DFT results

| formula | case | functional | remark | reaction energy from the separated reactants to the adsorbed products [eV] | E(separated products) − E(separated reactants) [eV] |
|---|---|---|---|---|---|
| amorphous SiO₂ surface bearing 4.1 OH groups per nm² | reaction O-H* + MoOCl4 → O-MoOCl3* + HCl at a full inhibitor layer of bis(dimethylamino)dimethylsilane (bound by SiMe2(NMe2)2 + H* → SiC4H12N* + C2H7N; 2.1 per nm²), less one molecule per cell,, in-plane cell area 1.45 nm² | HSE06-D3(BJ)//r2SCAN+rVV10 | not checked against measurements; one patch of a glass that a learned potential made; the reference layer relaxed to a lower form; the slab has a lower form | -0.40 | -0.02 |